| formula | space group | system | theory | remark | result |
|---|---|---|---|---|---|
| MoTiV2Si4 | Pm | - | DFT (PBEsol) | - | enthalpy of formation -0.52 eV per atom |
| Al3PdFe2 | P-3m1 | - | HSE06 hybrid DFT | doubtful: a missing or small moment may come from starting with too little spin, or none | enthalpy of formation -0.26 eV per atom |
| As2SSe2 | R-3m | - | DFT-LDA | - | mean atomic volume 20.8 A^3/atom |
| YLaC4 | Cmmm | - | DFT-LDA | - | mean density of states in a window of roughly ±0.4 eV centred on EF 0.316 states/eV per atom |
| tetragonal KN3 | - | -1% uniaxial deformation along [100] | r2SCAN meta-GGA | - | strain energy per atom 0.214 meV atom⁻¹; uniaxial stress (tension positive) -0.420 GPa |
| Ni2CoMgC | P4/mmm | - | HSE06 hybrid DFT | doubtful: it includes the strain energy of another functional's geometry | enthalpy of formation -0.01 eV per atom |
| Be2ZnCdTe4 | Pc | - | HSEsol | without LO-TO splitting | highest Γ-point phonon frequency 477 1/cm |
| Nb2SrBaO6 | Fm-3m | - | AM05 | - | mean density of states in a window of roughly ±0.2 eV centred on EF 0.236 states/eV per atom |
| W2BiCuO8 | P1 | +0.5% equibiaxial strain in (001) | r2SCAN meta-GGA | without LO-TO splitting | highest Γ-point phonon frequency 890 1/cm |
| MoTi4Nb | P3m1 | - | rMS-RPBEl | - | mean atomic volume 16.8 A^3/atom |
| SnGe4 | R3m | - | MS1 | - | mean density of states in a window of roughly ±0.2 eV centred on EF 0.035 states/eV per atom |
| SrCaTi2N4 | P4mm | - | DFT (PBEsol) | without LO-TO splitting | highest Γ-point phonon frequency 823 1/cm |